HISS+SOC predicts that BeCd3S4 [I-42m] (on the lattice of BeCd3Se4) has a calculated direct band gap of 2.680 eV.
MACE-MPA-0 (machine-learned potential) predicts that Sn$_{3}$Ni$_{2}$ [P$\bar{3}$m1, trigonal] has an incompressibility of 81 GPa.
optB88-vdW predicts that stannous telluride [R$\bar{3}$m, rhombohedral] ((0001)-plane biaxial strain: -0.75%) (remark: without LO-TO splitting) has a highest Γ-point phonon frequency of 161 cm-1.
DFT (PBEsol) predicts that Cd$_{4}$ZnSSe$_{4}$ [Imm2, orthorhombic] (remark: doubtful) has a mean high-frequency relative permittivity of 7.714 and a directionally averaged long-wavelength refractive index of 2.777.
HSE06 hybrid DFT gives ZrMo5Ge2 [P-4m2] a volume of 15.5 Å³ per atom.
HSE06 hybrid DFT predicts that Al4P3As [R-3m] has a volume of 16.5 Å³ per atom.
r2SCAN meta-GGA predicts that AlBN$_{2}$ [R3m, rhombohedral] (ε_[0001] = +1.5%, uniaxial) has a strain energy per atom of 3.743 meV per atom and a uniaxial tensile stress (negative in compression) of 10.10 GPa.
DFT (PBEsol) gives TaRuO$_{4}$ [I4$_{1}$md, tetragonal] (remark: doubtful) a softest optical mode frequency at q = 0 (negative if unstable) of 129.0 cm-1.
r2SCAN meta-GGA gives pyrite-type MgSe$_{2}$ an incompressibility of 56 GPa.
PET-OMAD-S (machine-learned potential) predicts that AgCuLiCsBr$_{4}$ [C2, monoclinic] has a volume of 30.9 Å³ per atom.
DFT (PBEsol) predicts that HfSrF$_{6}$ [Fm$\bar{3}$m, cubic] has a static ε$_{r}$ of 5.3.
optB88-vdW gives SnTlAgCl$_{6}$ [P312, trigonal] a Debye temperature from elastic constants of 112.0 K.